HSE06 hybrid DFT run on V_O near the a-Al2O3/a-InGaZn4O7 interface, in the amorphous InGaZn4O7, 0.2 Å away from interface 2 (remark: one site in one model; one charge is only metastable; the glass itself may hold the carrier; a lower structure may be missing; this method missed its lab check) finished: transition level above valence band of amorphous InGaZn4O7 (+2/+1) = 2.71 eV